Computed values

Calculations on Ba<sub>3</sub>Ti<sub>2</sub>VO<sub>8</sub> (P-3m1) with r2SCAN+U yield an electron occupation of the 5p subshell per barium atom of 5.9, a mean energy of the filled barium 5p states measured from the valence band edge of -13.11 eV, an electron occupation of the 3d subshell per titanium atom of 2.1, a mean energy of the filled titanium 3d states measured from the valence band edge of -4.81 eV, an electron occupation of the 3d subshell per vanadium atom of 3.4 and a mean energy of the filled vanadium 3d states measured from the valence band edge of -1.14 eV.

With DFT-r2SCAN, we obtain for Ti<sub>2</sub>CoNi (Amm2) an electron occupation of the 3d subshell per titanium atom of 2.9, an occupied Ti 3d band center relative to the Fermi level of -2.05 eV, an electron occupation of the 3d subshell per cobalt atom of 7.9, an occupied Co 3d band center relative to the Fermi level of -1.98 eV, an electron occupation of the 3d subshell per nickel atom of 8.8 and an occupied Ni 3d band center relative to the Fermi level of -2.52 eV.

With DFT-r2SCAN, we obtain for Ta<sub>4</sub>BC (P2/m) an electron occupation of the 5d subshell per tantalum atom of 3.8, an occupied Ta 5d band center relative to the Fermi level of -2.49 eV, an electron occupation of the 2p subshell per boron atom of 2.6, an occupied B 2p band center relative to the Fermi level of -3.12 eV, an electron occupation of the 2p subshell per carbon atom of 3.3 and an occupied C 2p band center relative to the Fermi level of -4.35 eV.

With DFT-r2SCAN, we obtain for FrEuF<sub>3</sub> (Pm-3m) an electron occupation of the 5d subshell per europium atom of 0.7, an occupied Eu 5d band center relative to the Fermi level of -8.22 eV, an electron occupation of the 4f subshell per europium atom of 6.9, an occupied Eu 4f band center relative to the Fermi level of -0.15 eV, an electron occupation of the 2p subshell per fluorine atom of 5.6 and an occupied F 2p band center relative to the Fermi level of -7.49 eV.

Calculations on K<sub>3</sub>Bi<sub>3</sub>PuS<sub>8</sub> (R-3m) with r2SCAN+rVV10 yield an electron occupation of the 5f subshell per plutonium atom of 5.1, a mean energy of the filled plutonium 5f states measured from the valence band edge of -1.02 eV, an electron occupation of the 3p subshell per sulfur atom of 4.8 and a mean energy of the filled sulfur 3p states measured from the valence band edge of -1.82 eV.

With r2SCAN+U, we obtain for CoPtNpO<sub>6</sub> (P-31c) an electron occupation of the 3d subshell per cobalt atom of 7.1, a mean energy of the filled cobalt 3d states measured from the valence band edge of -2.92 eV, an electron occupation of the 5d subshell per platinum atom of 7.6, a mean energy of the filled platinum 5d states measured from the valence band edge of -4.34 eV, an electron occupation of the 6d subshell per neptunium atom of 1.6 and a mean energy of the filled neptunium 6d states measured from the valence band edge of -4.72 eV.

Calculations on AuTiF<sub>6</sub> (P-1) with r2SCAN+U+rVV10 yield an electron occupation of the 5d subshell per gold atom of 9.1, a mean energy of the filled gold 5d states measured from the valence band edge of -1.98 eV, an electron occupation of the 3d subshell per titanium atom of 1.7, a mean energy of the filled titanium 3d states measured from the valence band edge of -4.60 eV, an electron occupation of the 2p subshell per fluorine atom of 5.5 and a mean energy of the filled fluorine 2p states measured from the valence band edge of -3.76 eV.

Calculations on Y3Pd7As4 (C2/m) with DFT-r2SCAN yield an electron occupation of the 4d subshell per yttrium atom of 2.0, an occupied Y 4d band center relative to the Fermi level of -2.88 eV, an electron occupation of the 4d subshell per palladium atom of 9.3, an occupied Pd 4d band center relative to the Fermi level of -3.22 eV, an electron occupation of the 4s subshell per arsenic atom of 1.5 and an occupied As 4s band center relative to the Fermi level of -11.86 eV.